cubic magnesium orthogermanate (Mg2GeO4) (No. 227), (110) plane strained biaxially by +2%
functional: DFT (LDA)
E_strained − E_unstrained: 8.486 meV/atom
average in-plane stress (tensile positive): 6.708 GPa

orthorhombic boron nitride (BN) (No. 42), (010) plane strained biaxially by +1.2%
functional: GFN1-xTB (tight binding)
E_strained − E_unstrained: 8.635 meV/atom
average in-plane stress (tensile positive): 12.07 GPa

rhombohedral LaBiAl2O6 (No. 155), +3% biaxial strain parallel to (0001), zero out-of-plane strain
functional: DFT (PBEsol)
E_strained − E_unstrained: 26.92 meV/atom
average in-plane stress (tensile positive): 12.75 GPa

rhombohedral gallium(II) sulfide (GaS) (No. 166), (0001) plane strained biaxially by +2.4%
functional: SevenNet-0+D3(BJ) (machine-learned potential)
E_strained − E_unstrained: 8.967 meV/atom
average in-plane stress (tensile positive): 2.585 GPa

orthorhombic ordered Si0.5Ge0.5 (No. 51), +3% biaxial strain parallel to (010), zero out-of-plane strain
functional: Tersoff (force field)
E_strained − E_unstrained: 23.81 meV/atom
average in-plane stress (tensile positive): 5.599 GPa

spinel cadmium indium selenide (No. 227), +2.4% [111] uniaxial strain, lateral dimensions fixed
functional: PET-OMat-S (machine-learned potential)
E_strained − E_unstrained: 4.136 meV/atom
tension-positive uniaxial stress: 1.970 GPa

CsCl-type CuZr, (111) plane strained biaxially by +1%
functional: PET-MAD-S 1.6 (machine-learned potential)
E_strained − E_unstrained: 1.494 meV/atom
average in-plane stress (tensile positive): 1.413 GPa

monoclinic SnSi2O6 (No. 5), +2% [001] uniaxial strain
functional: MACE-MPA-0 (machine-learned potential)
E_strained − E_unstrained: 1.214 meV/atom
tension-positive uniaxial stress: 1.323 GPa

orthorhombic ordered W0.25Mo0.75Te2 (No. 25), (010) plane strained biaxially by -1%
functional: r2SCAN+rVV10
E_strained − E_unstrained: 2.618 meV/atom
average in-plane stress (tensile positive): -1.619 GPa

hexagonal Cd2InGaO5 (No. 194), (10-10) plane strained biaxially by +0.8%
functional: MACE-MPA-0 (machine-learned potential)
E_strained − E_unstrained: 0.958 meV/atom
average in-plane stress (tensile positive): 1.361 GPa

trigonal Cd3ZnSe2Te2 (No. 156), -4.5% [0001] uniaxial strain, lateral dimensions fixed
functional: DFT (PBE)
E_strained − E_unstrained: 15.35 meV/atom
tension-positive uniaxial stress: -3.548 GPa

ScGe2SbS5, sheet, +2% biaxial strain in its plane
functional: DFT (PBE)
E_strained − E_unstrained: 5.890 meV/atom
mean normal membrane stress (tension positive): 3.467 N/m

monoclinic Ga2AlN3 (No. 8), (001) plane strained biaxially by +0.75%
functional: MACE-MPA-0 (machine-learned potential)
E_strained − E_unstrained: 1.256 meV/atom
average in-plane stress (tensile positive): 2.344 GPa

MgZn5O6 (P3m1), +2% biaxial strain in the (0001) plane, other dimensions held
functional: rigid-ion Morse (force field)
E_strained − E_unstrained: 9.372 meV/atom
average in-plane stress (tensile positive): 6.109 GPa

β-Cr2N (P-31m), -0.75% biaxial strain in the (0001) plane
functional: PET-OMAD-S (machine-learned potential)
E_strained − E_unstrained: 1.091 meV/atom
average in-plane stress (tensile positive): -2.593 GPa

orthorhombic ordered TaAs0.5P0.5 (No. 44), -3% biaxial strain parallel to (001), zero out-of-plane strain
functional: MACE-MPA-0 (machine-learned potential)
E_strained − E_unstrained: 53.44 meV/atom
average in-plane stress (tensile positive): -18.96 GPa

orthorhombic GeSc2TeS3 (No. 44), +3.6% biaxial strain parallel to (001), zero out-of-plane strain
functional: PET-OMat-S (machine-learned potential)
E_strained − E_unstrained: 23.42 meV/atom
average in-plane stress (tensile positive): 4.107 GPa

trigonal ordered Sn0.25Ge0.75 (No. 164), (0001) plane strained biaxially by +0.8%
functional: RPBE
E_strained − E_unstrained: 1.183 meV/atom
average in-plane stress (tensile positive): 0.893 GPa

monoclinic Sc2InGaN4 (No. 11), (001) plane strained biaxially by -1.6%
functional: PET-OMat-S (machine-learned potential)
E_strained − E_unstrained: 7.827 meV/atom
average in-plane stress (tensile positive): -6.989 GPa

rhombohedral Cd4ZnS3Se2 (No. 160), +2.4% biaxial strain parallel to (0001), zero out-of-plane strain
functional: MACE-MPA-0 (machine-learned potential)
E_strained − E_unstrained: 9.524 meV/atom
average in-plane stress (tensile positive): 2.273 GPa

rhombohedral aluminum carbide, +3% biaxial strain parallel to (0001), zero out-of-plane strain
functional: CHGNet 0.3.0 (machine-learned potential)
E_strained − E_unstrained: 22.99 meV/atom
average in-plane stress (tensile positive): 9.342 GPa

cubic CsRbTeI6 (No. 216), +4.5% [001] uniaxial strain, lateral dimensions fixed
functional: DFT (PBEsol)
E_strained − E_unstrained: 4.113 meV/atom
tension-positive uniaxial stress: 0.656 GPa

trigonal ordered CdS0.5Se0.5 (No. 156), -4.5% biaxial strain parallel to (0001), zero out-of-plane strain
functional: DFT (PBE)
E_strained − E_unstrained: 43.48 meV/atom
average in-plane stress (tensile positive): -6.014 GPa

trigonal PbGeSe3 (No. 156), +3% biaxial strain parallel to (0001), zero out-of-plane strain
functional: rVV10
remark: doubtful
E_strained − E_unstrained: 13.41 meV/atom